Relaxed structures from a DFT study of these cases:
- an O vacancy with added N near the interface of amorphous SiO2 on amorphous InGaZnO4
- an O vacancy near the interface of amorphous SiO2 on amorphous InGaZnO4

They can include metastable forms and reference structures, such as a clean host or a free molecule. Learned potentials proposed many of the starting structures, and made any amorphous part.

A periodic cell (Ga20In20NO149Si35Zn20, charge +5), relaxed in r2SCAN:
245
Lattice="11 0 0 0 11 0 0 0 26.3236" pbc="T T T"
O 7.01 4.55 0.134
O 6.673 1.872 0.298
Zn 8.822 2.058 0.326
O 4.698 3.861 0.433
Zn 0.795 5.485 0.36
Ga 6.175 0.13 0.507
O 2.521 2.285 0.54
O 1.61 7.438 0.604
O 1.926 10.331 0.665
O 6.736 7.46 0.897
O 9.723 6.027 0.997
In 5.513 5.809 1.071
O 9.92 9.162 1.1
Ga 0.79 8.965 1.355
Zn 3.153 3.772 1.823
O 1.188 4.348 1.866
In 7.801 8.819 1.943
In 2.109 0.971 2.045
O 9.127 3.018 1.969
N 9.454 6.706 2.015
O 6.388 10.532 2.23
Ga 10.803 3.365 2.622
O 4.419 5.139 2.727
O 10.426 6.792 2.801
O 0.405 1.601 3.034
Zn 5.042 9.443 3.134
O 3.449 10.645 3.127
Zn 7.939 2.212 3.188
O 6.083 2.639 3.234
O 0.845 9.203 3.197
O 3.15 2.348 3.431
O 5.424 7.709 3.68
Ga 5.713 4.324 3.865
O 7.163 5.42 3.922
Zn 3.928 6.67 3.926
O 8.245 8.752 3.907
In 4.943 1.142 4.023
O 10.379 4.179 4.259
Ga 2.176 9.902 4.281
O 8.477 0.876 4.424
In 10.16 8.11 4.574
In 10.562 0.655 4.681
Zn 6.985 7.239 4.829
Zn 0.862 5.12 4.862
O 2.547 5.99 4.936
Zn 7.556 10.252 4.913
O 5.641 10.396 4.893
Ga 2.556 2.175 5.227
In 8.632 4.765 5.29
O 3.043 8.674 5.288
O 1.789 0.431 5.383
O 4.892 4.492 5.52
O 10.716 9.786 5.629
O 8.791 6.851 5.678
O 7.348 3.194 5.843
O 4.24 1.778 5.938
O 0.346 6.867 5.911
O 1.839 3.638 6.071
Zn 4.783 9.198 6.173
O 10.252 1.675 6.396
Ga 3.285 4.864 6.381
Ga 2.072 7.486 6.36
In 8.16 1.493 6.782
O 6.173 7.917 6.772
Ga 5.788 3.556 6.898
O 8.019 10.359 6.887
O 9.449 4.856 7.324
Ga 10.007 6.683 7.334
Zn 10.637 3.193 7.393
O 3.247 6.423 7.401
Zn 9.992 9.854 7.448
In 1.83 10.64 7.48
Ga 4.461 1.03 7.716
O 4.072 10.22 7.653
O 6.141 1.866 7.818
O 1.63 8.614 7.807
Ga 7.441 8.812 7.836
O 4.008 3.905 7.946
O 6.468 4.977 7.963
Zn 5.3 6.679 8.119
O 9.173 8.177 8.098
O 2.661 1.414 8.249
O 8.911 2.568 8.484
O 0.333 6.358 8.694
O 0.091 10.872 8.669
Ga 2.5 3.169 8.751
Ga 7.985 4.167 8.765
O 0.729 3.55 8.943
In 2.2 7.165 9.342
O 4.276 7.724 9.467
O 6.771 9.015 9.528
O 4.815 0.72 9.749
Zn 9.732 1.186 9.683
Ga 10.79 4.973 9.726
In 4.714 9.646 9.838
O 7.926 0.457 9.945
Ga 6.467 1.515 9.892
Zn 5.023 4.404 9.866
O 6.747 3.345 10.115
O 8.951 5.083 10.061
Zn 0.733 9.809 10.291
O 3.345 3.135 10.437
O 3.348 5.73 10.537
O 6.136 6.074 10.565
O 2.706 10.161 10.773
In 8.284 9.614 10.932
In 3.02 1.167 10.998
O 1.24 8.089 11.064
O 10.211 10.666 11.12
Ga 7.839 6.029 11.268
Ga 4.655 6.867 11.317
O 0.538 5.105 11.39
O 9.71 2.452 11.495
Zn 2.4 4.419 11.566
O 8.863 7.511 11.656
O 6.192 1.562 11.937
O 4.734 8.65 12.036
O 1.296 1.778 12.083
In 7.789 2.9 12.108
Ga 10.617 1.037 12.39
In 0.136 6.998 12.454
Zn 10.677 3.913 12.653
O 7.52 4.858 12.689
In 2.692 9.072 12.822
O 7.477 9.661 12.843
O 3.714 1.053 12.974
O 4.467 5.925 13.067
Si 5.273 1.425 13.302
O 2.382 4.335 13.505
O 2.121 7.03 13.465
O 10.16 5.562 13.644
Zn 8.479 8.081 13.582
Ga 5.742 9.252 13.63
O 9.813 0.038 13.733
O 10.367 8.425 13.807
O 1.28 10.259 13.763
In 2.108 2.197 14.02
In 5.913 4.698 14.044
Si 3.053 5.785 13.954
O 5.893 0.153 14.088
O 8.232 2.187 14.114
O 10.848 2.6 14.066
O 5.226 2.828 14.054
Zn 7.851 0.229 14.167
Si 10.822 9.885 14.347
O 6.722 7.801 14.451
O 4.067 9.196 14.567
Si 9.519 2.597 15.056
Si 9.832 5.552 15.245
O 3.546 5.729 15.485
O 9.243 4.09 15.606
O 8.75 6.74 15.568
O 6.464 5.443 15.768
Si 7.12 6.886 15.782
O 10.465 9.986 15.926
O 2.217 2.1 15.966
O 0.207 5.785 16.043
Si 4.033 9.647 16.164
O 9.786 1.559 16.251
O 7.93 10.81 16.436
O 5.409 10.42 16.471
O 2.762 10.566 16.494
Si 9.544 0.034 16.756
O 4.472 3.735 16.913
Si 3.706 5.149 17.017
Si 2.492 1.047 17.14
O 6.672 7.641 17.12
O 4.101 8.356 17.117
Si 6.542 0.171 17.302
O 6.287 1.771 17.308
O 2.202 5 17.603
Si 0.706 5.62 17.574
Si 4.982 2.561 17.901
Si 5.255 7.556 17.935
O 3.786 1.477 18.029
O 4.61 6.076 17.998
O 1.222 0.979 18.119
O 0.712 7.107 18.209
O 9.86 10.853 18.308
O 10.665 4.678 18.383
O 6.586 10.62 18.819
Si 10.934 0.827 19.058
O 10.119 2.208 19.223
O 5.377 3.195 19.34
O 5.694 8.174 19.373
O 2.68 8.251 19.592
Si 10.403 3.722 19.657
Si 1.236 7.517 19.669
Si 5.909 9.69 19.955
O 3.166 4.105 20.444
O 0.221 8.552 20.39
O 4.401 10.093 20.412
O 0.377 0.212 20.469
O 0.696 3.664 20.61
Si 4.748 3.922 20.624
O 9.163 4.258 20.579
O 1.414 6.176 20.553
O 5.306 5.431 20.865
Si 3.366 8.945 20.89
Si 1.812 4.705 21.058
O 6.778 9.819 21.309
Si 0.648 9.85 21.272
O 2.194 9.674 21.735
O 4.039 7.738 21.768
O 5.04 3.058 21.964
Si 5 6.48 22.048
Si 8.877 3.968 22.131
O 7.646 2.964 22.349
O 6.459 7.056 22.424
O 8.965 7.981 22.637
O 10.774 9.923 22.614
O 1.92 4.816 22.678
Si 6.703 10.392 22.829
Si 6.207 2.493 22.914
O 10.226 3.462 22.884
O 8.498 5.36 22.947
O 6.119 0.893 22.958
Si 7.897 6.868 23.063
O 4.369 5.654 23.345
Si 9.456 9.384 23.298
O 8.26 10.463 23.315
O 5.84 9.461 23.828
Si 2.986 4.964 23.858
O 5.983 3.108 24.418
Si 10.544 3.47 24.461
O 3.089 3.492 24.564
O 7.669 6.954 24.696
O 2.755 0.71 24.849
O 0.725 2.464 24.88
O 9.821 9.149 24.875
O 2.384 6.042 24.987
O 2.781 8.899 25.025
O 10.776 4.996 25.098
Si 2.29 2.242 25.243
O 9.082 3.199 25.154
In 6.117 8.293 25.4
In 8.649 5.278 25.452
Si 2.8 7.432 25.745
Si 3.051 10.364 25.711
Si 6.022 3.286 26.014
Si 9.339 10.051 26.115
O 4.341 7.214 26.231
O 9.808 0.534 26.272
O 7.648 9.923 26.302
O 4.581 10.375 26.308

A periodic cell (Ga20In20NO149Si35Zn20, charge +3), relaxed in r2SCAN:
245
Lattice="11 0 0 0 11 0 0 0 26.3236" pbc="T T T"
O 6.962 4.554 0.107
O 7.551 9.925 0.129
O 9.738 0.509 0.29
O 6.683 1.871 0.275
Zn 8.785 2.081 0.426
O 4.654 3.78 0.439
Zn 0.79 5.514 0.424
Ga 6.161 0.144 0.613
O 2.285 2.318 0.598
O 1.729 7.428 0.66
O 1.924 10.24 0.655
In 5.411 5.77 0.942
O 9.975 6.17 0.912
O 6.438 7.583 1.164
O 9.869 9.051 1.157
Ga 0.715 8.787 1.509
Zn 3.125 3.716 1.861
In 1.981 0.837 2.04
O 9.087 3.13 2.03
In 8.225 7.906 2.024
O 1.181 4.5 2.091
N 9.673 6.347 2.31
O 6.159 10.964 2.403
Ga 10.75 3.405 2.731
O 4.399 5.228 2.684
O 10.863 7.131 2.857
O 0.388 1.681 3.059
O 0.841 9.685 3.137
O 3.507 10.608 3.099
Zn 7.886 2.247 3.207
O 6.071 2.788 3.171
Zn 5.277 9.449 3.158
O 3.119 2.314 3.325
In 4.979 1.144 3.815
Ga 5.721 4.433 3.842
Zn 0.859 5.615 3.897
O 7.138 5.576 3.919
O 8.185 8.74 3.913
Zn 3.939 6.658 3.969
O 5.277 7.894 4.186
Ga 2.257 9.958 4.28
O 8.502 0.902 4.404
O 10.511 4.261 4.387
In 10.611 0.63 4.655
In 10.089 8.149 4.654
O 2.448 6.024 4.844
Zn 7.531 10.288 4.846
Zn 6.949 7.261 5.042
O 5.652 10.51 5.019
Ga 2.596 2.201 5.126
In 8.669 4.827 5.212
O 1.836 0.484 5.367
O 4.832 4.644 5.466
O 2.892 8.764 5.451
O 4.329 1.889 5.743
O 7.318 3.277 5.735
O 10.749 9.813 5.664
O 8.754 6.859 5.768
O 0.267 6.974 5.959
O 1.905 3.545 6.146
Zn 4.813 9.062 6.08
O 10.296 1.806 6.301
Ga 3.172 4.933 6.311
Ga 1.925 7.546 6.453
In 8.231 1.57 6.579
Ga 5.737 3.641 6.811
Zn 10.999 3.463 6.853
O 6.241 7.919 6.933
O 8.108 10.426 6.871
O 9.504 4.78 7.296
Ga 4.517 0.957 7.368
O 3.01 6.396 7.402
Ga 10.011 6.667 7.377
In 1.88 10.632 7.418
Zn 10.049 9.882 7.481
O 4.183 10.174 7.611
O 6.127 1.808 7.652
O 6.605 4.999 7.817
Ga 7.522 8.913 7.83
O 4.054 3.932 7.893
O 1.602 8.676 7.979
O 2.818 1.361 8.079
O 9.22 8.209 8.134
O 8.601 2.329 8.512
Zn 5.717 6.671 8.457
Ga 2.512 3.077 8.591
Ga 8.037 4.12 8.649
O 0.146 10.985 8.62
O 0.34 6.339 8.723
O 0.722 3.456 8.751
In 2.284 7.088 9.352
Ga 6.588 1.555 9.499
O 4.36 7.715 9.47
O 6.896 9.289 9.514
Zn 9.827 1.254 9.621
Ga 10.846 4.846 9.623
In 4.737 9.682 9.771
O 4.978 0.727 9.916
Zn 4.9 4.242 9.869
O 6.648 3.365 9.975
O 9.008 4.959 9.986
Zn 0.844 9.798 10.174
O 3.241 3.082 10.331
O 3.488 5.654 10.549
O 6.298 6.206 10.476
O 7.835 0.784 10.608
O 2.777 10.197 10.784
O 1.33 8.085 11.042
In 8.348 9.674 10.988
O 10.266 10.623 11.005
In 3.221 1.181 11.128
O 0.578 5.057 11.308
Ga 7.953 5.905 11.252
O 9.837 2.442 11.404
Ga 4.771 6.806 11.353
Zn 2.405 4.362 11.536
O 8.961 7.404 11.656
In 7.785 2.649 11.862
O 4.772 8.59 12.032
O 1.372 1.733 12.086
Ga 10.707 0.994 12.291
O 5.765 2.443 12.356
In 0.17 6.966 12.37
Zn 10.622 3.893 12.559
O 7.634 4.654 12.574
In 2.717 9.022 12.764
O 7.583 9.545 12.885
O 4.595 5.784 13.066
O 3.643 1.093 13.185
O 2.226 6.953 13.357
O 2.471 4.276 13.476
O 9.879 0.008 13.63
Si 5.159 1.549 13.599
O 10.244 5.52 13.604
Zn 8.512 7.933 13.579
Ga 5.762 9.225 13.567
O 5.969 0.154 13.771
O 10.414 8.368 13.779
O 1.323 10.186 13.761
In 5.989 4.278 13.9
Si 3.153 5.726 13.913
O 8.238 2.125 14.014
O 10.846 2.609 14.017
Zn 7.901 0.179 14.07
In 2.043 2.219 14.099
Si 10.846 9.839 14.293
O 6.645 7.751 14.378
O 4.085 9.243 14.531
O 5.096 2.622 14.778
Si 9.503 2.562 14.969
Si 9.8 5.501 15.169
O 8.666 6.665 15.394
O 9.193 4.048 15.524
O 3.466 5.747 15.49
O 6.386 5.315 15.558
Si 7.014 6.755 15.633
O 10.42 9.971 15.861
O 2.032 2.116 16.067
O 0.098 5.781 16.068
Si 4.055 9.739 16.104
O 9.793 1.55 16.188
O 5.396 10.622 16.296
O 7.912 10.849 16.406
O 2.753 10.605 16.474
Si 9.533 0.035 16.705
O 4.386 3.785 17.035
Si 3.621 5.185 17.02
O 6.656 7.476 17.025
O 4.21 8.509 17.124
Si 2.452 1.054 17.186
Si 6.521 0.239 17.251
O 6.305 1.835 17.39
O 2.116 5.032 17.612
Si 0.608 5.608 17.588
Si 4.956 2.59 17.936
Si 5.277 7.558 17.886
O 3.783 1.475 18.028
O 4.5 6.153 17.98
O 0.595 7.089 18.242
O 1.254 0.904 18.256
O 9.855 10.842 18.258
O 10.594 4.641 18.405
O 6.517 10.579 18.724
Si 10.891 0.788 19.093
O 10.072 2.174 19.238
O 5.769 8.13 19.327
O 5.345 3.192 19.395
O 2.626 8.157 19.603
Si 10.356 3.687 19.686
Si 1.155 7.478 19.693
Si 5.895 9.656 19.898
O 4.369 10.017 20.328
O 0.169 8.531 20.42
O 0.223 0.164 20.538
O 3.142 4.191 20.453
O 0.682 3.601 20.595
O 9.148 4.256 20.63
O 1.285 6.141 20.59
Si 4.715 3.946 20.658
O 5.335 5.428 20.921
Si 3.341 8.892 20.862
Si 1.75 4.683 21.071
Si 0.607 9.811 21.319
O 6.751 9.826 21.254
O 2.182 9.666 21.688
O 4.051 7.724 21.766
O 4.939 3.049 21.99
Si 4.979 6.451 22.119
Si 8.825 4.004 22.188
O 7.548 3.049 22.356
O 6.403 6.977 22.649
O 1.82 4.757 22.691
O 10.826 9.8 22.72
O 8.862 8.021 22.815
Si 6.748 10.418 22.775
O 6.095 0.895 22.89
Si 6.135 2.497 22.912
O 10.147 3.399 22.909
O 8.524 5.392 23.035
O 8.326 10.598 23.152
O 4.258 5.594 23.335
Si 7.861 6.857 23.276
Si 9.424 9.444 23.376
O 6.013 9.449 23.824
Si 2.875 4.942 23.876
O 5.894 3.07 24.422
Si 10.515 3.382 24.478
O 2.965 3.498 24.631
O 0.658 2.29 24.801
O 2.821 0.721 24.95
O 7.679 6.924 24.919
O 2.304 6.072 24.959
O 2.787 8.897 24.981
O 9.686 9.314 24.97
O 10.869 4.862 25.122
O 9.065 3.171 25.221
Si 2.204 2.211 25.292
In 6.123 8.421 25.529
In 8.784 5.261 25.691
Si 2.8 7.438 25.706
Si 3.059 10.322 25.754
Si 6 3.256 26.012
O 4.368 7.169 26.06
Si 9.225 10.058 26.319
O 4.633 10.268 26.289

A periodic cell (Ga20In20NO149Si35Zn20, charge +5), relaxed in r2SCAN:
245
Lattice="11 0 0 0 11 0 0 0 26.3236" pbc="T T T"
O 6.976 4.58 0.174
O 6.652 1.894 0.294
Zn 8.796 2.068 0.333
O 4.67 3.886 0.419
Zn 0.867 5.46 0.404
Ga 6.149 0.152 0.5
O 2.568 2.248 0.54
O 1.633 7.452 0.606
O 1.916 10.326 0.653
O 6.572 7.588 0.95
In 5.473 5.844 1.068
O 9.918 9.176 1.1
O 9.038 6.437 1.288
Ga 0.789 8.965 1.355
N 10.217 6.263 1.64
Zn 3.189 3.735 1.839
O 1.236 4.282 1.891
In 7.809 8.855 1.913
In 2.131 0.946 2.048
O 9.143 3.026 1.974
O 6.357 10.568 2.228
Ga 10.829 3.314 2.632
O 4.425 5.135 2.733
O 10.587 6.753 2.725
O 0.416 1.555 3.029
Zn 5.06 9.412 3.121
O 3.455 10.605 3.122
Zn 7.954 2.208 3.195
O 6.095 2.628 3.223
O 0.839 9.188 3.199
O 3.175 2.31 3.432
O 5.421 7.699 3.734
Ga 5.722 4.309 3.86
O 7.17 5.402 3.922
Zn 3.934 6.65 3.95
O 8.262 8.728 3.866
In 4.976 1.108 4.005
O 10.395 4.148 4.256
Ga 2.182 9.876 4.281
O 8.488 0.849 4.409
In 10.172 8.082 4.525
In 10.572 0.623 4.682
Zn 0.875 5.098 4.846
Zn 7 7.216 4.825
O 2.554 5.962 4.946
Zn 7.579 10.22 4.912
O 5.665 10.367 4.889
Ga 2.582 2.144 5.23
In 8.644 4.743 5.274
O 3.046 8.649 5.291
O 1.798 0.405 5.383
O 4.897 4.466 5.516
O 8.809 6.836 5.645
O 10.709 9.75 5.615
O 7.359 3.169 5.832
O 4.267 1.746 5.927
O 0.351 6.855 5.885
O 1.854 3.606 6.067
Zn 4.796 9.17 6.161
O 10.258 1.654 6.39
Ga 3.293 4.838 6.386
Ga 2.075 7.461 6.359
In 8.169 1.471 6.778
O 6.186 7.896 6.778
Ga 5.8 3.534 6.889
O 8.031 10.338 6.884
O 9.457 4.84 7.305
Ga 10.019 6.665 7.312
Zn 10.648 3.177 7.379
O 3.255 6.402 7.402
Zn 10.008 9.822 7.439
In 1.845 10.616 7.479
O 4.087 10.195 7.649
Ga 4.475 1.005 7.707
O 6.154 1.846 7.817
O 1.631 8.592 7.804
Ga 7.452 8.793 7.837
O 4.018 3.882 7.947
O 6.478 4.959 7.95
Zn 5.308 6.663 8.12
O 9.181 8.149 8.088
O 2.674 1.394 8.232
O 8.92 2.555 8.476
Ga 2.506 3.144 8.745
O 0.348 6.331 8.669
O 0.099 10.851 8.66
Ga 7.993 4.153 8.755
O 0.734 3.527 8.936
In 2.207 7.144 9.339
O 4.282 7.71 9.469
O 6.785 9.009 9.529
O 4.82 0.705 9.746
Zn 9.74 1.173 9.674
Ga 10.799 4.957 9.714
In 4.723 9.632 9.837
Ga 6.469 1.507 9.886
Zn 5.026 4.392 9.859
O 7.932 0.456 9.96
O 8.959 5.075 10.047
O 6.753 3.337 10.107
Zn 0.739 9.796 10.285
O 3.345 3.118 10.434
O 3.36 5.713 10.537
O 6.144 6.066 10.557
O 2.712 10.148 10.78
In 8.292 9.609 10.935
In 3.03 1.154 11.006
O 1.239 8.074 11.049
O 10.221 10.66 11.114
Ga 7.848 6.02 11.258
Ga 4.664 6.856 11.317
O 0.542 5.098 11.381
O 9.719 2.448 11.489
Zn 2.403 4.405 11.563
O 8.869 7.502 11.654
O 6.184 1.568 11.934
O 4.742 8.641 12.039
O 1.304 1.772 12.084
In 7.795 2.888 12.096
Ga 10.624 1.032 12.383
In 0.139 6.994 12.446
Zn 10.677 3.911 12.647
O 7.531 4.848 12.679
In 2.7 9.068 12.825
O 7.485 9.654 12.844
O 3.716 1.052 12.983
O 4.478 5.917 13.069
Si 5.276 1.424 13.306
O 2.39 4.333 13.502
O 2.129 7.026 13.452
O 10.169 5.56 13.643
Zn 8.482 8.07 13.582
Ga 5.746 9.249 13.63
O 9.82 0.036 13.728
O 10.371 8.421 13.803
O 1.285 10.251 13.767
In 2.109 2.197 14.023
In 5.929 4.689 14.041
Si 3.06 5.782 13.951
O 5.902 0.149 14.082
O 8.236 2.183 14.106
O 10.851 2.603 14.063
O 5.232 2.822 14.067
Zn 7.859 0.225 14.163
Si 10.825 9.88 14.345
O 6.722 7.8 14.451
O 4.069 9.204 14.571
Si 9.521 2.597 15.05
Si 9.832 5.55 15.242
O 3.537 5.74 15.486
O 9.238 4.089 15.598
O 8.749 6.738 15.56
O 6.46 5.444 15.767
Si 7.118 6.886 15.782
O 10.457 9.984 15.923
O 2.216 2.11 15.97
O 0.202 5.781 16.049
O 9.791 1.561 16.244
Si 4.033 9.661 16.167
O 7.928 10.822 16.436
O 5.405 10.444 16.467
O 2.76 10.577 16.502
Si 9.543 0.038 16.753
O 4.468 3.746 16.911
Si 3.702 5.159 17.017
Si 2.49 1.06 17.147
O 6.675 7.643 17.12
O 4.107 8.373 17.124
Si 6.54 0.186 17.301
O 6.287 1.787 17.315
O 2.2 5.006 17.609
Si 0.702 5.622 17.581
Si 4.981 2.578 17.904
Si 5.258 7.565 17.938
O 3.785 1.493 18.036
O 4.606 6.087 17.998
O 1.22 0.999 18.126
O 0.708 7.112 18.208
O 9.86 10.864 18.305
O 10.663 4.684 18.398
O 6.583 10.63 18.816
Si 10.926 0.843 19.059
O 10.103 2.22 19.232
O 5.376 3.225 19.337
O 5.701 8.183 19.376
O 2.677 8.246 19.598
Si 10.403 3.729 19.674
Si 1.228 7.52 19.67
Si 5.907 9.702 19.954
O 0.215 8.562 20.386
O 4.395 10.098 20.407
O 0.366 0.224 20.47
O 3.176 4.139 20.46
O 0.708 3.65 20.61
Si 4.76 3.955 20.626
O 9.187 4.282 20.618
O 1.391 6.177 20.556
O 5.321 5.464 20.874
Si 3.361 8.953 20.891
Si 1.806 4.711 21.062
O 6.776 9.845 21.309
Si 0.641 9.86 21.268
O 2.188 9.687 21.729
O 4.033 7.754 21.779
O 5.064 3.091 21.962
Si 4.99 6.495 22.066
Si 8.89 4.01 22.172
O 7.673 2.986 22.375
O 6.433 7.073 22.495
O 10.769 9.927 22.611
O 1.893 4.818 22.683
O 8.938 8.002 22.67
Si 6.705 10.426 22.825
Si 6.222 2.528 22.921
O 10.242 3.532 22.944
O 6.125 0.928 22.959
O 8.485 5.391 22.984
Si 7.88 6.888 23.118
O 4.338 5.656 23.344
Si 9.449 9.409 23.304
O 8.261 10.496 23.314
O 5.833 9.505 23.822
Si 2.964 4.958 23.857
O 5.984 3.148 24.421
Si 10.513 3.525 24.529
O 3.075 3.483 24.555
O 2.696 0.709 24.823
O 7.655 6.989 24.754
O 9.826 9.185 24.88
O 0.702 2.533 24.965
O 2.34 6.03 24.985
O 2.758 8.905 24.995
O 9.042 3.25 25.19
O 10.726 5.047 25.217
Si 2.275 2.245 25.255
In 6.062 8.332 25.391
In 8.637 5.34 25.57
Si 2.777 7.436 25.712
Si 3.023 10.37 25.686
Si 6.004 3.313 26.018
Si 9.344 10.083 26.121
O 4.321 7.194 26.155
O 9.816 0.564 26.285
O 7.652 9.964 26.306
O 4.56 10.39 26.273

A periodic cell (Ga20In20NO149Si35Zn20, charge +5), relaxed in HSE06:
245
Lattice="11 0 0 0 11 0 0 0 26.3236" pbc="T T T"
O 7.004 4.54 0.115
O 6.675 1.856 0.293
Zn 8.84 2.041 0.298
Zn 0.798 5.491 0.349
O 4.706 3.84 0.429
Ga 6.174 0.112 0.482
O 2.505 2.277 0.534
O 1.627 7.448 0.604
O 1.918 10.341 0.663
O 6.724 7.443 0.887
In 5.502 5.791 1.034
O 9.72 6.023 0.998
O 9.919 9.148 1.078
Ga 0.789 8.97 1.347
Zn 3.148 3.76 1.823
O 1.181 4.34 1.852
In 7.793 8.807 1.921
In 2.103 0.972 2.042
O 9.143 2.983 1.955
N 9.454 6.698 2.003
O 6.396 10.491 2.191
Ga 10.802 3.361 2.623
O 4.439 5.137 2.709
O 10.409 6.796 2.785
O 0.415 1.601 3.049
Zn 5.036 9.46 3.128
O 3.431 10.657 3.134
Zn 7.926 2.199 3.16
O 0.846 9.198 3.185
O 6.074 2.629 3.259
O 3.137 2.343 3.433
O 5.399 7.729 3.708
Ga 5.711 4.319 3.87
O 7.158 5.406 3.938
Zn 3.921 6.654 3.904
O 8.242 8.75 3.88
In 4.915 1.154 4.038
O 10.37 4.192 4.247
Ga 2.156 9.906 4.28
O 8.478 0.887 4.415
In 10.147 8.109 4.564
In 10.549 0.669 4.685
Zn 6.984 7.238 4.81
Zn 0.856 5.128 4.87
O 2.548 6 4.944
Zn 7.563 10.26 4.891
O 5.646 10.42 4.873
Ga 2.535 2.169 5.228
In 8.634 4.766 5.288
O 3.025 8.695 5.298
O 1.77 0.428 5.392
O 4.883 4.479 5.522
O 10.686 9.792 5.594
O 8.797 6.846 5.654
O 4.214 1.77 5.934
O 7.35 3.212 5.869
O 0.344 6.886 5.906
O 1.837 3.646 6.048
Zn 4.782 9.22 6.152
O 10.228 1.689 6.388
Ga 3.279 4.862 6.382
Ga 2.075 7.489 6.359
In 8.149 1.504 6.776
O 6.17 7.942 6.778
Ga 5.783 3.568 6.907
O 8.011 10.382 6.88
O 9.44 4.866 7.317
Ga 10.004 6.688 7.324
Zn 10.617 3.196 7.403
O 3.244 6.423 7.401
Zn 9.993 9.859 7.426
In 1.839 10.637 7.486
Ga 4.447 1.043 7.715
O 4.08 10.233 7.654
O 6.121 1.876 7.818
O 1.651 8.618 7.809
Ga 7.438 8.836 7.832
O 3.985 3.901 7.945
O 6.445 4.973 7.989
Zn 5.28 6.708 8.101
O 9.164 8.185 8.063
O 2.651 1.415 8.228
O 8.894 2.567 8.481
O 0.33 6.372 8.69
O 0.099 10.857 8.659
Ga 2.489 3.156 8.76
Ga 7.973 4.163 8.772
O 0.726 3.572 8.934
In 2.196 7.169 9.344
O 4.264 7.739 9.479
O 6.764 9.042 9.522
Zn 9.71 1.176 9.681
Ga 10.788 4.99 9.721
O 4.802 0.723 9.759
In 4.701 9.658 9.827
Ga 6.454 1.519 9.895
Zn 5.026 4.413 9.856
O 7.908 0.461 9.962
O 8.949 5.09 10.046
O 6.744 3.342 10.121
Zn 0.735 9.813 10.309
O 3.317 3.124 10.442
O 3.351 5.738 10.535
O 6.133 6.081 10.575
O 2.716 10.174 10.814
In 8.261 9.623 10.94
In 3.036 1.172 11.053
O 1.242 8.081 11.067
O 10.193 10.666 11.109
Ga 7.84 6.032 11.256
Ga 4.654 6.875 11.314
O 0.525 5.11 11.393
O 9.695 2.452 11.517
Zn 2.395 4.433 11.563
O 8.841 7.521 11.646
O 6.187 1.57 11.939
O 1.292 1.745 12.114
In 7.776 2.892 12.124
O 4.733 8.643 12.054
Ga 10.607 1.028 12.379
In 0.157 6.997 12.47
Zn 10.646 3.92 12.653
O 7.533 4.853 12.671
In 2.708 9.053 12.842
O 7.484 9.667 12.851
O 3.724 1.16 13.016
O 4.477 5.921 13.071
Si 5.298 1.455 13.324
O 2.405 4.334 13.503
O 2.138 7.02 13.464
Zn 8.484 8.077 13.571
Ga 5.752 9.255 13.636
O 9.841 0.035 13.737
O 10.165 5.573 13.656
O 10.37 8.421 13.802
O 1.299 10.213 13.783
In 2.079 2.224 14.043
In 5.944 4.736 14.036
Si 3.07 5.778 13.958
O 5.896 0.156 14.075
O 8.267 2.175 14.111
O 10.863 2.63 14.085
O 5.362 2.844 14.083
Zn 7.86 0.231 14.185
Si 10.834 9.872 14.352
O 6.744 7.818 14.472
O 4.085 9.206 14.578
Si 9.534 2.598 15.063
Si 9.836 5.548 15.256
O 3.549 5.724 15.488
O 9.241 4.088 15.608
O 8.763 6.736 15.584
O 6.468 5.466 15.765
Si 7.139 6.897 15.797
O 10.456 9.976 15.924
O 2.228 2.085 15.976
O 0.21 5.775 16.052
O 9.806 1.554 16.25
Si 4.056 9.657 16.172
O 5.424 10.444 16.471
O 2.782 10.563 16.511
O 7.938 10.829 16.451
Si 9.555 0.034 16.758
O 4.475 3.739 16.93
Si 3.715 5.153 17.021
O 6.698 7.642 17.139
O 4.136 8.369 17.122
Si 2.506 1.042 17.152
Si 6.551 0.182 17.318
O 6.297 1.779 17.341
O 2.212 5.011 17.605
Si 0.712 5.617 17.58
Si 4.985 2.567 17.916
Si 5.276 7.557 17.939
O 3.795 1.48 18.038
O 4.619 6.085 17.991
O 1.243 0.962 18.135
O 0.709 7.101 18.215
O 9.877 10.849 18.306
O 10.677 4.67 18.386
O 6.592 10.613 18.825
Si 10.949 0.817 19.061
O 10.14 2.199 19.216
O 5.369 3.2 19.354
O 5.705 8.169 19.379
O 2.68 8.243 19.594
Si 10.407 3.712 19.653
Si 1.238 7.511 19.672
Si 5.912 9.684 19.957
O 0.227 8.545 20.392
O 4.403 10.083 20.406
O 0.374 0.202 20.475
O 3.159 4.095 20.475
O 0.689 3.666 20.617
Si 4.74 3.915 20.64
O 9.155 4.231 20.563
O 1.419 6.171 20.553
O 5.295 5.424 20.877
Si 3.369 8.939 20.885
Si 1.803 4.704 21.068
Si 0.655 9.841 21.272
O 6.773 9.81 21.313
O 2.201 9.671 21.728
O 4.042 7.738 21.765
O 5.043 3.044 21.969
Si 8.872 3.955 22.116
Si 4.989 6.474 22.053
O 7.644 2.956 22.346
O 6.446 7.039 22.448
O 8.951 7.974 22.618
O 10.785 9.898 22.615
O 1.897 4.825 22.686
Si 6.715 10.385 22.828
Si 6.21 2.479 22.913
O 10.219 3.456 22.872
O 8.5 5.353 22.913
O 6.128 0.881 22.956
Si 7.9 6.85 23.047
O 4.345 5.652 23.341
Si 9.458 9.369 23.282
O 8.276 10.46 23.291
O 5.871 9.463 23.847
Si 2.965 4.97 23.86
O 5.981 3.085 24.416
Si 10.537 3.473 24.447
O 3.065 3.502 24.57
O 7.689 6.926 24.682
O 2.731 0.714 24.838
O 0.712 2.468 24.874
O 9.808 9.122 24.857
O 2.373 6.053 24.987
O 2.778 8.91 25.027
O 9.078 3.201 25.139
O 10.763 4.992 25.094
Si 2.273 2.243 25.24
In 6.144 8.256 25.378
In 8.652 5.265 25.454
Si 2.803 7.442 25.737
Si 3.038 10.378 25.709
Si 6.026 3.266 26.009
Si 9.336 10.027 26.095
O 9.803 0.505 26.244
O 4.348 7.208 26.2
O 7.649 9.901 26.284
O 4.557 10.412 26.305
